DFT results

We ran Stillinger-Weber (force field) on ordered Hg0.75Zn0.25S (R3m, no. 160) and found that its c44 is 23.27 GPa, its Poisson's ratio (Voigt–Reuss–Hill average) is 0.348, its longitudinal acoustic velocity (polycrystalline average) is 4.046 km s⁻¹, its polycrystalline transverse sound velocity is 1.955 km s⁻¹ and its Debye temperature from elastic constants is 227.8 K. When HfGeS4 (I4_1/a, no. 88) is calculated with PBEsol, the c44 is 31.21 GPa, the Poisson's ratio (Voigt–Reuss–Hill average) is 0.325, the longitudinal acoustic velocity (polycrystalline average) is 5.303 km s⁻¹, the polycrystalline transverse sound velocity is 2.701 km s⁻¹ and the Debye temperature from elastic constants is 338.5 K. We ran HSEsol+SOC on YRu (Pm-3m, no. 221) and found that its c44 is 44.62 GPa, its Poisson's ratio (Voigt–Reuss–Hill average) is 0.306, its longitudinal acoustic velocity (polycrystalline average) is 4.960 km s⁻¹, its polycrystalline transverse sound velocity is 2.621 km s⁻¹ and its Debye temperature from elastic constants is 328.0 K. We ran PET-MAD-S 1.6 (machine-learned potential) on SrAuSb (P-6m2, no. 187) and found that its c44 is 23.74 GPa, its Poisson's ratio (Voigt–Reuss–Hill average) is 0.258, its longitudinal acoustic velocity (polycrystalline average) is 3.390 km s⁻¹, its polycrystalline transverse sound velocity is 1.936 km s⁻¹ and its Debye temperature from elastic constants is 210.0 K. When LuZr3Al8 (P3m1, no. 156) is calculated with PET-OMat-S (machine-learned potential), the c44 is 77.68 GPa, the Poisson's ratio (Voigt–Reuss–Hill average) is 0.195, the longitudinal acoustic velocity (polycrystalline average) is 6.459 km s⁻¹, the polycrystalline transverse sound velocity is 3.976 km s⁻¹ and the Debye temperature from elastic constants is 497.2 K. We ran HSE06 on Ga2AlPSb2 (P3m1, no. 156) and found that its c44 is 33.53 GPa, its Poisson's ratio (Voigt–Reuss–Hill average) is 0.245, its Vickers hardness (empirical model) is 5.679 GPa, its longitudinal acoustic velocity (polycrystalline average) is 4.886 km s⁻¹, its polycrystalline transverse sound velocity is 2.839 km s⁻¹ and its Debye temperature from elastic constants is 315.9 K. We ran PET-OMAD-S (machine-learned potential) on ordered Ta1.5Nb0.5VN3 (P-6, no. 174) and found that its c44 is 183.2 GPa, its Poisson's ratio (Voigt–Reuss–Hill average) is 0.260, its longitudinal acoustic velocity (polycrystalline average) is 6.856 km s⁻¹, its polycrystalline transverse sound velocity is 3.903 km s⁻¹ and its Debye temperature from elastic constants is 589.2 K. When AuCu4 (I4/m, no. 87) is calculated with PET-OMAD-S (machine-learned potential), the c44 is 65.97 GPa, the Poisson's ratio (Voigt–Reuss–Hill average) is 0.382, the longitudinal acoustic velocity (polycrystalline average) is 4.227 km s⁻¹, the polycrystalline transverse sound velocity is 1.850 km s⁻¹ and the Debye temperature from elastic constants is 267.9 K.